Computed values

r2SCAN meta-GGA run on CsNaRu2O8 (C2/m, No. 12) finished: electron effective mass m* = 10.00 m0
r2SCAN+rVV10 shifted to the HSE06 gap run on Hg2PdF4 (Immm) finished: zero-frequency electronic refractive index = 1.99, electronic contribution to the dielectric constant = 3.97, n(589 nm) = 2.09, static electronic birefringence = 0.445, birefringence at a wavelength of 589 nm = 0.573, Abbe number (ν_d) = 11
r2SCAN meta-GGA run on Ti3Ni2Pt2As4 (Pm, No. 6) finished: electronic DOS at the Fermi energy = 0.26 per eV per atom
r2SCAN meta-GGA run on SrInGe (Pnma, No. 62) finished: spectral reflectance R(λ) at 450 nm = 53 %, spectral reflectance R(λ) at 550 nm = 52 %, spectral reflectance R(λ) at 633 nm = 51 %, spectral reflectance R(λ) at 650 nm = 51 %